At the r²SCAN level, Pd$_{3}$Au$_{2}$B (Immm) shows an unscreened Drude plasma frequency ħω_p of 5.71 eV, a smallest principal Drude plasma energy ħω_p of 5.43 eV, a lowest-energy plasmon of 23.09 eV, a quasi-static Q$_{LSPR}$ (−ε$_{1}$/ε$_{2}$) at 633 nm of 0.40, an α$_{s}$ (opaque sample) of 36 % and a daylight transmission at 10 nm thickness of 33 %.

According to HSE, K3Br2Cl (P-3m1) has a calculated bandgap of 5.78 eV.